Within hybrid DFT (HSE06), strontium gold silicide (SrAu2Si2) (I4/mmm) (on the lattice of SrCu2Si2) is found to have a calculated band gap of 0.0 eV.
intermetallic PtCuZn4 (C2/m) was studied in DFT (r2SCAN), where its calculated band gap equals 0.0 eV.
Within WC, MgHgS2 (P3m1) (+2.25% uniaxial strain along [1-100]) is found to have a calculated band gap of 0.5 eV.
zirconium aluminum gallium nitride (Zr6Al2GaN3) (C2/m) was studied in hybrid DFT (HSE06), where its calculated band gap equals 0.0 eV.
In4GaP3As2 (R3m) (+3% uniaxial strain along [11-20]) was studied in N12-SX, where its calculated band gap equals 0.7 eV.
Pb3MgSeTe3 (R3m) was studied in DFT (PBEsol), where its calculated band gap equals 0.4 eV.
Ca2PI (P-3m1) was studied in HSE03, where its calculated band gap equals 1.9 eV.
LiSb3O4Cl2 (Amm2) (+2% biaxial strain in the (100) plane) was studied in hybrid DFT (HSE06), where its calculated band gap equals 2.9 eV.
Within hybrid DFT (HSE06), YAg2GaS4 (I-4) is found to have a calculated band gap of 2.8 eV.
Within DFT (r2SCAN), Li2PtH6 (lithium hexahydridoplatinate(IV)) (Fm-3m) (+3.6% biaxial strain in the (001) plane, other dimensions held) is found to have a calculated band gap of 3.4 eV.
C15 Ni2La (Fd-3m) was studied in hybrid DFT (HSE06), where its calculated band gap equals 0.0 eV. Experiment gives Ni2La (phase not stated) a band gap of 0 eV (a metal, no gap).
V2O5 (vanadium pentoxide) (P-1) (at 3 GPa) was studied in HISS, where its calculated band gap equals 4.2 eV. When V2O5 (Pmmn) at ambient pressure is measured, the band gap is 2.23 eV.
scheelite-type BaWO4 (I41/a) (-3% biaxial strain in the (001) plane, other dimensions held) was studied in hybrid DFT (HSE06), where its calculated band gap equals 6.4 eV.
Within hybrid DFT (HSE06), sodium gallium selenide (NaGaSe2) (I-42d) is found to have a calculated band gap of 2.8 eV.
Within rev-vdW-DF2, tantalum tin selenide (TaSnSe2) (P-6m2) (-2.25% uniaxial strain along [1-100], other dimensions held) is found to have a calculated band gap of 0.0 eV.
LuScZnIn (I4/mmm) was studied in HISS+SOC, where its calculated band gap equals 0.0 eV.